{"formula": "monoclinic As2Se3", "sg": "P2_1/c, no. 14", "case": "substitutional tantalum on the arsenic site, on the 4e site with 3 Se neighbours at a mean 2.42 Å", "xc": "DD-RSH-CAM", "remark": "this charge state isn't settled", "closest tantalum–selenium distance, charge state -1 [Å]": 2.38, "displacement of Ta from the lattice site in charge state -1 [Å]": 0.99, "closest tantalum–selenium distance, charge state -2 [Å]": 2.50, "displacement of Ta from the lattice site in charge state -2 [Å]": 0.89}
{"formula": "orthorhombic GeSe", "case": "substitutional tantalum on the germanium site", "xc": "HSE", "closest tantalum–selenium distance, charge state 0 [Å]": 2.61, "displacement of Ta from the lattice site in charge state 0 [Å]": 0.86, "closest tantalum–selenium distance, charge state -1 [Å]": 2.57, "displacement of Ta from the lattice site in charge state -1 [Å]": 0.86, "closest tantalum–germanium distance, charge state -2 [Å]": 2.54, "displacement of Ta from the lattice site in charge state -2 [Å]": 0.92}